Simulation summary

| Crystal | Space group | Method | Result |
|---|---|---|---|
| Ag₃Ca₂Y | P4/mmm, no. 123 | r2SCAN meta-GGA | G-modulus 19.4 GPa; Young's modulus 51.1 GPa; Poisson's ratio (μ) 0.32; D_calc 5.53 g/cc; bulk modulus B 47.5 GPa; universal elastic anisotropy index 0.12 |
| CaGaB3O7 | Cmme | r2SCAN shifted to the HSE06 gap | a-axis refractive index at 589 nm 1.73; refractive index for 589 nm light polarised parallel to the b-axis 1.75; refractive index for 589 nm light polarised parallel to the c-axis 1.76 |
| Fr2NaAcBr6 | Fm-3m | r2SCAN+rVV10 shifted to the HSE06 gap | refractive index extrapolated to infinite wavelength 1.74; ε∞ 3.04; n(589 nm) 1.78; Abbe coefficient 34; direct-transition absorption onset at α = 1 × 10⁴ cm⁻¹ 5.54 eV; computed absorption threshold measured from the band-gap energy 0.26 eV |
| ZrCoPt2 | I4/mmm | r2SCAN meta-GGA | modulus of the Co atomic spin moment with SO coupling 1.90 μ_B; total spin magnetization with SOC 1.74 μB per formula unit |
| Zr2Pt9Zn | P4/mmm | r2SCAN meta-GGA | average atomic basin volume of zirconium from Bader analysis 11.3 Å^3; average atomic basin volume of platinum from Bader analysis 17.4 Å^3; average atomic basin volume of zinc from Bader analysis 10.2 Å^3 |
| Cs₂K₂O₆Pu | C2/m, no. 12 | r2SCAN meta-GGA | average atomic basin volume of cesium from Bader analysis 34.9 Å^3; average atomic basin volume of potassium from Bader analysis 19.7 Å^3; average atomic basin volume of plutonium from Bader analysis 12.6 Å^3; average atomic basin volume of oxygen from Bader analysis 17.2 Å^3 |
| F₄LiNi | P2₁/c, no. 14 | r2SCAN+U | shortest Ni–F bond length 1.79 Å; shortest Li–F bond length 1.99 Å |
| FeMgO₅P | Cc, no. 9 | r2SCAN+U | mean Fe spin moment together with the spin it induces in its surroundings 5 μ_B |
| AtO₁₂Sc₆ | R-3, no. 148 | r2SCAN meta-GGA | electron occupation of the 3d subshell per scandium atom 1.2; occupied Sc 3d band centre relative to the VBM -3.26 eV; electron occupation of the 6p subshell per astatine atom 1.7; occupied At 6p band centre relative to the VBM -6.41 eV; electron occupation of the 2p subshell per oxygen atom 5.0; occupied O 2p band centre relative to the VBM -2.86 eV |
| C₉H₁₁NOS | P-1, no. 2 | r2SCAN+rVV10 | G-modulus 5.3 GPa; Young's modulus 13.8 GPa; Poisson's ratio (μ) 0.30; D_calc 1.41 g/cc; bulk modulus B 10.7 GPa; universal elastic anisotropy index 3.2 |
| C₁₃H₁₇NO₄S | P2₁, no. 4 | r2SCAN+rVV10 | average QTAIM charge of C 0.12 e; average QTAIM charge of H 0.08 e; average QTAIM charge of O -1.30 e; average QTAIM charge of N -1.44 e; average QTAIM charge of S 3.84 e |
| AuPd₅Y₂ | Pbam, no. 55 | r2SCAN meta-GGA | Y 4d projected DOS at the Fermi level (states/eV per Y atom) 0.24; Pd 4d projected DOS at the Fermi level (states/eV per Pd atom) 0.037; Au 5d projected DOS at the Fermi level (states/eV per Au atom) 0.015 |